Calculated properties

Mg substituting for Al at the Σ5 (310)[001] symmetric tilt grain boundary in CsCl-type NiAl, substituting for Al 1.9 Å from the boundary plane, one solute atom per 0.78 nm² | r²SCAN (remark: not checked against measurements) | solute segregation energy, referenced to a substitutional site in bulk NiAl (negative values favour segregation) -0.22 eV